First-principles data

Compound & Space group & Functional & Remark & Result \\
\hline
CoP & Pnma & RPBE//rev-vdW-DF2 & not checked against measurements & harmonic enthalpy of formation at 298 K (from solid Co and black phosphorus) -0.543 eV/atom \\
Ni$_{5}$P$_{4}$ & P6$_{3}$mc, no. 186 & RPBE//rev-vdW-DF2 & not checked against measurements & harmonic enthalpy of formation at 298 K (from solid Ni and black phosphorus) -0.465 eV/atom \\
CoSb2-type RhP$_{2}$ & - & r²SCAN+rVV10//rev-vdW-DF2 & not checked against measurements & harmonic enthalpy of formation at 298 K (from solid Rh and black phosphorus) -0.746 eV/atom \\
ZrZn & Pm-3m & RPBE//rev-vdW-DF2 & not checked against measurements & harmonic enthalpy of formation at 298 K -0.272 eV/atom \\
Pt$_{2}$Al & Pnma, no. 62 & RPBE//rev-vdW-DF2 & - & harmonic enthalpy of formation at 298 K -0.842 eV/atom \\
D023 ZrAl3 & I4/mmm & rev-vdW-DF2 & - & harmonic enthalpy of formation at 298 K -0.495 eV/atom \\
Pt6Si5 & P21/m & rev-vdW-DF2 & - & harmonic enthalpy of formation at 298 K -0.647 eV/atom \\
γ-MoC & - & rev-vdW-DF2 & not checked against measurements & harmonic enthalpy of formation at 298 K -0.223 eV/atom \\